First-principles data

1. ScNi2Ge2 (I4/mmm): r2SCAN modulus of rigidity 45 GPa, Young's modulus of elasticity 121 GPa
2. Ca2TiO4 (I4/mmm): r2SCAN average volume per atom 12 Å^3/atom